Formula  Space group  Case  Functional  Energy of formation [eV]
gold silver telluride AuAg5Te8  I-4  neutral gold on the silver site (next to 4 Te), 28-atom cell, from the pure elements  PET-OMat-S+D3(BJ) (machine-learned potential)  0.17